Computed values

* Ti10CdIn [C2/m]: HSE06 hybrid DFT (remark: without LO-TO splitting) highest phonon wavenumber at q = 0 (without LO–TO splitting) 283 1/cm